Calculated properties

[r²SCAN+rVV10] Cs₂NaInBr₄ (space group P2/m, monoclinic): Cs 5p PDOS per atom integrated over occupied states = 6.0, Cs 5p-band center vs. VBM (occupied states) = -8.09 eV, In 5s PDOS per atom integrated over occupied states = 1.9, In 5s-band center vs. VBM (occupied states) = -2.34 eV, In 5p PDOS per atom integrated over occupied states = 0.9, Br 4p PDOS per atom integrated over occupied states = 5.7
[r2SCAN meta-GGA] Y₈NiSn₂ (space group C2/m, monoclinic): Y 4d PDOS per atom integrated over occupied states = 2.1, occupied Y 4d band center relative to the Fermi level = -1.37 eV, Ni 3d PDOS per atom integrated over occupied states = 8.8, occupied Ni 3d band center relative to the Fermi level = -2.08 eV, Sn 5s PDOS per atom integrated over occupied states = 1.3, occupied Sn 5s band center relative to the Fermi level = -7.66 eV